Calculated properties

Nb2VSe4 [C2/m] by r2SCAN+rVV10 → ΔE_f -1.07 eV per atom
Ag₂ZrTeO₆ [R3, No. 146], neutral Vac_O defect, μ_O at the O-rich limit by hybrid DFT (HSE06) → defect formation enthalpy ΔH_f 2.50 eV
Li2VO3 [Cmcm] by r2SCAN+U (remark: the magnetic order is undecided) → site magnetic moment (max.) 0.74 μ_B, J_s 0.00 T, magnetic energy difference ΔE = E_other − E_FM (lowest-energy other order) 0.0 meV per magnetic atom
LiFe₆Ga₆ [Immm, No. 71], (0 0 1) face by DFT (r2SCAN) → specific surface energy 1.59 J m⁻²
Ca₃La₂Ag₃IrF₁₈ [Pm, No. 6] by PBE0 → calculated smallest direct gap 4.72 eV, mass per unit volume 5.43 g/cm3, decomposition energy ΔE_d (compound minus competing phases) 66 meV atom⁻¹
Cu₂HgIn₂S₅ [Cm, No. 8], Ir_Hg defect by the study of a defect (r2SCAN, against HSE06's band edges) → E_f(defect) at E_F = (E_V + E_C)/2 for the most favorable chemical potentials 2.21 eV
BaPd₃Hg₂ [P6/mmm, No. 191] by DFT (r2SCAN) → magnetization M 0.00 Bohr magnetons per atom
gallium(I) bromide (GaBr) [Cmcm, No. 63] by hybrid DFT (HSE06) → calculated energy gap 1.91 eV